According to HSE06 on r2SCAN geometries, heavily zirconium-doped GaN (P63mc, 2.78% of the gallium replaced, 1.2×10²¹ dopant atoms/cm³) (periodic dopants in charge state q = 0, undoped lattice parameters from r2SCAN, w/o SOC) (remark: not checked against measurements) has a first moment of the second-lowest Zr d-derived conduction-band level, measured from the VBM of 5.67 eV, a lower band edge of the next-to-lowest Zr d level inside the conduction band, above EV of 5.67 eV, a top of the second-lowest Zr d level in the conduction band above the valence band edge of 5.67 eV, a filling fraction of the second-lowest-lying Zr d state in the conduction band of 0.0 % and a Zr site projection of the second Zr d-derived level from the bottom of those in the conduction band of 47 %.